trigonal C2Hf3NTa3 [P3, No. 143] by SevenNet-l3i5 (machine-learned potential) => frequency of the lowest Γ-point optical mode (negative values denote imaginary frequencies) 79.88 1/cm